Crystal & Space group & System & Functional & Remark & Result \\
\hline
Sr4Cu2O7 (strontium copper oxide) & P21/c, #14 & - & r2SCAN+rVV10 & - & shear modulus of elasticity 63 GPa; Young modulus 159 GPa \\
BiPtSe (bismuth platinum selenide) & P213, #198 & - & r2SCAN meta-GGA & - & bulk elastic modulus 101 GPa \\
Mg2Pt2Ga & Immm & - & r2SCAN meta-GGA & - & density 9.79 g/cc; decomposition energy (negative if stable) -1 meV atom⁻¹; cohesive energy (E_coh) 4.36 eV/atom; electronic density of states at the Fermi level N(E_F) 0.29 per eV per atom \\
CsIn5S8 (cesium indium sulfide) & C2/m, #12 & - & AMSET without the carriers' screening of phonons (r2SCAN's bands fitted to HSE06's, with spin-orbit coupling) & - & fraction of electron scattering due to polar phonons in the pure crystal at 900 K 97 %; AMSET peak σS² along the most favourable axis divided by σS² along the least favourable axis at equal n-type doping and 900 K 3.4; n-type PF_max at 900 K (AMSET, best axis) 6.5 μW/(cm K²); electrical conductivity at an electron concentration of 10¹⁹ cm⁻³ and 900 K (AMSET) 16 S/cm; μ_e (n = 10¹⁹ cm⁻³, 900 K, AMSET) 10 cm2/V·s \\
tetragonal CdP2 & - & - & strained cells' stresses (r2SCAN+rVV10) & - & longitudinal modulus used as AMSET input 104 GPa \\
Zr5Sn3B & P63/mcm & (21-30) surface & r2SCAN meta-GGA & - & γ_surf 1.56 J/m² \\
Sr3CaS4 (strontium calcium sulfide) & Cmmm, #65 & - & full matrix elements in PBEsol, on HSE06's bands & - & hole mobility calculated with full matrix elements 20 cm2/V·s \\
Tb3GaO6 (terbium gallium oxide) & Cmc21, #36 & - & an optimally tuned hybrid (PBE-based) & 4f levels left out & computed optimally tuned hybrid-functional separation between the lowest direct gap and the fundamental gap 0.15 eV; tuned percentage of short-range HF exchange 26.6 %; spread Ω of the Wannier function used in the optimal tuning 1.41 Å² \\
TiSn4O10 (titanium tin oxide) & P-1, #2 & - & r2SCAN+rVV10 & - & formation energy per atom -2.22 eV/atom \\
BaSeO4 & Pnma & - & r2SCAN with independent particles and HSE06's gap, at long wavelengths & - & independent-particle birefringence Δn in the long-wavelength limit 0.032; long-wavelength refractive index (IPA) 1.73 \\
As2Ba2Ge & P21/c, #14 & - & TASK & - & computed TASK band gap indirectness (E_dir − E_g) 0.25 eV \\
CuSbTe & Pmn21 & - & r2SCAN meta-GGA & - & V/N 24.1 Å^3/atom \\